compound; system; theory; remark; result
beta-Si3N4 (0001) with 6.0 OH and 6.0 NH groups per nm²; "reaction [C4H12NSi]* + Ru(tmm)(CO)3 → [C4H12NSi]Ru(tmm)(CO)2* + CO (Ru(tmm)(CO)3 = tricarbonyl(trimethylenemethane)ruthenium) at a full inhibitor layer of bis(dimethylamino)dimethylsilane (bound by SiMe2(NMe2)2 + H* → SiC4H12N* + C2H7N; 2.0 per nm²), less one molecule per cell,, A = 1.50 nm² per cell"; r²SCAN+rVV10; "not checked against measurements; an unconfirmed saddle; the slab has a lower form"; "transition-state level, with the zero of energy at the separated reactants 1.68 eV; activation barrier from the adsorbed state 2.38 eV"
W(110) (clean surface); "reaction Ru(tmm)(CO)3 → Ru(tmm)(CO)3* (between the inhibitors; Ru(tmm)(CO)3 = tricarbonyl(trimethylenemethane)ruthenium) at a full inhibitor layer of ethanol (bound by EtOH → C2H5O* + ½ H2; 6.7 per nm²), less one molecule per cell,, A = 1.48 nm² per cell"; rev-vdW-DF2//r²SCAN+rVV10; "not checked against measurements; a structure isn't fully relaxed; the inhibitors move aside, over an unknown barrier; the reference layer relaxed to a lower form; the top may be a constrained point on the way into the layer"; "transition-state level, with the zero of energy at the separated reactants 1.39 eV; activation barrier from the adsorbed state 1.63 eV"
bare Ru(0001); "reaction Ru(tmm)(CO)3 → Ru(tmm)(CO)2* + CO* (Ru(tmm)(CO)3 = tricarbonyl(trimethylenemethane)ruthenium) at a full inhibitor layer of pyridine (bound by pyridine → pyridine*; 2.5 per nm²), 1.57 nm² cell"; r²SCAN+rVV10; "not checked against measurements; the inhibitors move aside, over an unknown barrier; the top may be a constrained point on the way into the layer"; "transition-state level, with the zero of energy at the separated reactants 0.65 eV; transition-state energy difference between the inhibited and uninhibited surfaces (inhibited − uninhibited, each at its best site) 4.59 eV"
methylated amorphous SiO2 with 2.8 Si-CH3/nm² and 1.4 OH/nm² (model of SiOCH); "reaction [C4H9O3P]H* + MoO2Cl2 → [C4H9O3P]MoO2Cl* + HCl at a full inhibitor layer of butylphosphonic acid (bound by BuPO3H2 + OH* → PC4H10O3* + H2O; 0.7 per nm²), A = 1.45 nm² per cell"; HSE06-D3(BJ)//r²SCAN+rVV10; "not checked against measurements; from a constrained structure, not a true saddle; one patch of a glass that a learned potential made; the constraint may raise the top; the slab may have a lower form"; "transition-state level, with the zero of energy at the separated reactants -0.48 eV; activation barrier from the adsorbed state 0.61 eV"
a-Ta2O5 slab with 4.7 surface OH per nm²; "reaction O-[C4H12NSi]* + HfCl4 → O-HfCl3* + [C4H12NSi]Cl at a full inhibitor layer of bis(dimethylamino)dimethylsilane (bound by SiMe2(NMe2)2 + H* → SiC4H12N* + C2H7N; 3.1 per nm²), less one molecule per cell,, A = 1.27 nm² per cell"; rev-vdW-DF2//r²SCAN+rVV10; "not checked against measurements; one patch of a glass that a learned potential made; the slab has a lower form"; "transition-state level, with the zero of energy at the separated reactants 0.95 eV; reaction energy with the products still adsorbed, referenced to the separated reactants -0.36 eV"
pristine TiN(100); "reaction [C6H6N]* + Mo(C6H6)2 → [C6H6N]Mo(C6H6)* + C6H6 at a full inhibitor layer of aniline (bound by aniline → C6H6N* + ½ H2; 4.5 per nm²), less one molecule per cell,, A = 1.78 nm² per cell"; optB88-vdW//r²SCAN+rVV10; "not checked against measurements; a structure isn't fully relaxed; an unconfirmed saddle; other bonds change too"; transition-state level, with the zero of energy at the separated reactants 0.99 eV
hydroxylated m-HfO2(-111) (2.3 terminal OH/nm², 2.3 bridging OH/nm²); reaction O-H* + SiMe3(NMe2) → O-SiMe3* + HNMe2 (SiMe3(NMe2) = (dimethylamino)trimethylsilane), A = 1.31 nm² per cell; HSE06-D3(BJ)//r²SCAN+rVV10; "r2SCAN+rVV10 missed its lab check on barriers; the reference surface relaxed to a lower form"; transition-state level, with the zero of energy at the separated reactants -0.55 eV
Cu(111) (clean surface); "reaction [C2H5O]* + HfCp(NMe2)3 → NMe2* + [C2H5O]Hf(C5H5)(NMe2)2 (HfCp(NMe2)3 = (cyclopentadienyl)tris(dimethylamido)hafnium) at a full inhibitor layer of ethanol (bound by EtOH → C2H5O* + ½ H2; 4.7 per nm²), less one molecule per cell,, A = 1.48 nm² per cell"; optB88-vdW//r²SCAN+rVV10; "not checked against measurements; from a constrained structure, not a true saddle"; "transition-state level, with the zero of energy at the separated reactants -0.36 eV; activation barrier from the adsorbed state 0.68 eV"
a-Al2O3 slab with 7.2 surface OH per nm²; "reaction O-H* + MoCl5 → O-MoCl4* + HCl at a full inhibitor layer of butyltrihydroxysilane (bound by Si(nBu)(OH)3 + OH* → SiC4H11O3* + H2O; 3.6 per nm²), less one molecule per cell,, A = 1.11 nm² per cell"; rev-vdW-DF2//r²SCAN+rVV10; "not checked against measurements; an unconfirmed saddle; one patch of a glass that a learned potential made; the reference layer relaxed to a lower form; the slab has a lower form"; "transition-state level, with the zero of energy at the separated reactants -0.82 eV; activation barrier from the adsorbed state 0.23 eV; transition-state energy difference between the inhibited and uninhibited surfaces (inhibited − uninhibited, each at its best site) 0.19 eV"
bare Mo(110); "reaction Mo(C6H6)2 → C12H11Mo* + H* (by C-H scission) at a full inhibitor layer of butanethiol (bound by BuSH → C4H9S* + ½ H2; 5.9 per nm²), less one molecule per cell,, 1.54 nm² cell"; r²SCAN+rVV10; "not checked against measurements; a spectator ligand has slipped on or left its metal; a structure isn't fully relaxed"; "transition-state level, with the zero of energy at the separated reactants 2.62 eV; transition-state energy difference between the inhibited and uninhibited surfaces (inhibited − uninhibited, each at its best site) 5.97 eV; reaction energy with the products still adsorbed, referenced to the separated reactants 1.48 eV"